First-principles data

| formula | symmetry | functional | net magnetic moment μ [Bohr magnetons per atom] |
|---|---|---|---|
| GaRh3 | Pmmn, No. 59 | GGA-PBE | 0.00 |
| K2NiP2 | Cmcm, No. 63 | GGA-PBE | 0.00 |